Computed values

With EAM (force field), we obtain for CoFe4Zr in R3m a transverse wave speed c_T in a polycrystalline solid of 3.204 km s⁻¹ and a Θ_D (elastic) of 458.6 K.
With PBEsol, we obtain for AlInLi2S2Se2 in P1 a transverse wave speed c_T in a polycrystalline solid of 2.198 km s⁻¹ and a Θ_D (elastic) of 259.1 K.